Simulation summary

At the DFT (r2SCAN) level, Sm3Ru2Ge4 in C2/m, no. 12 shows an interband ε2 (0.5 eV) of 43, an interband ε2 (0.75 eV) of 42, an interband ε2 (1 eV) of 33, an interband ε2 (1.25 eV) of 25, an interband ε2 (1.5 eV) of 20 and an interband ε2 (2 eV) of 15.
At the DFT (r2SCAN) level, La2Pd3AuGe4 in P-4m2, no. 115 shows a formation energy of -0.8 eV/atom.